Calculated properties

Calculations on an interstitial B atom in m-HfO2 (net magnetization 0 μB (q = +3), 1 μB (q = +2), metastable geometry for q = +2) with HISS (remark: one charge is never the lowest (negative U); from an extrapolated curve; such barriers missed their lab check, and real ones can be far lower) yield an electron capture barrier E_b (classical, CCD, initial charge state q = +3) of 0.01 eV and an activation barrier for capture of an electron at charge +3, Marcus model of 0.02 eV.